Computed values

Formula; Symmetry; System; Method; Remark; Result; lab value
Fe; Im-3m; no spin; LDA; -; "a-axis length 2.699 Å; density ρ 9.429 g/cm³; mean nearest-neighbor separation 2.338 Å"; "Fe (Im-3m): a = 2.86 Å; Fe (bcc, Im-3m): density = 7.9 g/cm³ (298 K)"
Ag3Cu3Al2; Pm; on the lattice of Ag3Cu3Sn2; PBE; -; electronic DOS in a window of about ±0.2 eV centered on the Fermi energy 0.336 states/eV per atom; -
Al2 Ba1 O6 Zr1; R32; 12 GPa; rigid-ion Morse (force field); -; volume per atom 10.3 Å3/atom; -
In1 Sn1; P6_3/mmc; -; rev-vdW-DF2; doubtful; "Fermi-surface average of v_F 9.613 10⁵ m/s; energy relative to the Cmme phase 70.48 meV atom⁻¹"; -